{"formula": "ScSiTe3", "sg": "No. 162", "xc": "r²SCAN+D3(BJ)", "average electron effective mass [m_0]": 0.52}
{"formula": "InYTe2", "sg": "R3m", "xc": "vdW-DF2", "average electron effective mass [m_0]": 0.52}
{"formula": "ZnSiN2", "sg": "No. 160", "xc": "LDA", "average electron effective mass [m_0]": 0.44}
{"formula": "MgGa2HfO6", "sg": "No. 146", "xc": "GGA-PBEsol", "average electron effective mass [m_0]": 0.36}
{"formula": "LaAlTa2O8", "sg": "No. 65", "xc": "GGA-PBEsol", "remark": "doubtful", "average electron effective mass [m_0]": 6.09}
{"formula": "Cs3RbBr3I", "sg": "No. 38", "xc": "GGA-PBEsol", "average electron effective mass [m_0]": 0.36}
{"formula": "Ba3Zr2SnO9", "sg": "No. 164", "xc": "BLYP", "average electron effective mass [m_0]": 0.82}
{"formula": "Ca4Mg2Sb3As", "sg": "No. 8", "xc": "mBEEF", "average electron effective mass [m_0]": 0.35}
{"formula": "KBa2BiO", "sg": "No. 123", "xc": "mTASK", "average electron effective mass [m_0]": 0.23}
{"formula": "Cd2HgZnS4", "sg": "Pmm2", "xc": "r²SCAN", "average electron effective mass [m_0]": 0.13}
{"formula": "HfSnPtS6", "sg": "No. 156", "xc": "OFR2", "average electron effective mass [m_0]": 0.54}
{"formula": "TiGeO4", "sg": "No. 119", "case": "biaxial ε_∥ = +2.4%, (001) plane", "xc": "rev-vdW-DF2", "remark": "doubtful", "average electron effective mass [m_0]": 1.01}